Simulation summary

| Formula | System | Method | Remark | Result |
|---|---|---|---|---|
| (101) surface of α-cristobalite SiO₂ with 4.9 Q³ silanols per nm² | reaction O-GaMe2* + O → O-GaMe(CH2)* + OH (hydrogen abstraction by a radical; following O-H* + GaMe3 → O-GaMe2* + CH4; the grafted Ga is bonded to one O and one OH of the surface), periodic cell with a 1.63 nm² cross section | HSE06-D3(BJ)//r2SCAN+rVV10 | not checked against measurements; no other adsorption site was searched | adsorption energy before reaction (negative if bound) -0.20 eV |
| otherwise H-covered Si(001)-2×1 | reaction SiHCl3(g) → SiCl3* + H* (dissociative adsorption) at the two atoms of one dimer (bare Si and bare Si), 2.36 nm² cell | rev-vdW-DF2//r2SCAN+rVV10 | not checked against measurements | adsorption energy before reaction (negative if bound) -0.37 eV; reaction energy (from the separated reactants to the product) -2.38 eV |